Computed values

The (010) surface of WGeSi (Cmmm) (8.1 Å film) was studied in r2SCAN, where its work function equals 4.45 eV.

triclinic HfTiZr2O8 (P1) was studied in PBE, where its formation energy referenced to the Pc phases of HfZrO4 and TiZrO4 equals 13.26 meV per atom.

Within LDA, a neutral lattice vacancy in hcp Ag (P63/mmc) (36-atom cell, μi = μi(pure element)) (remark: doubtful: it includes the strain energy of another functional's geometry) is found to have a formation energy of 1.18 eV. When Ag (Fm-3m) is measured, the vacancy formation energy is 1.09 eV (single vacancy, bulk and X-ray expansion).

A (100)-oriented surface of monoclinic PtCu6 (C2/m) (8.6-Å-thick slab) was studied in PBE, where its ⟨dNN⟩ equals 2.526 Å, its geometric slab thickness excluding atomic radii equals 7.794 Å and its smallest interatomic separation equals 2.489 Å.